Computed values

We ran r²SCAN on Ga3Pd4CaSr2 (space group P-4m2) and found that its mean atoms-in-molecules (AIM) basin volume for Sr is 19.4 Å3, its mean atoms-in-molecules (AIM) basin volume for Ca is 13.7 Å3, its mean atoms-in-molecules (AIM) basin volume for Pd is 25.9 Å3 and its mean atoms-in-molecules (AIM) basin volume for Ga is 19.6 Å3.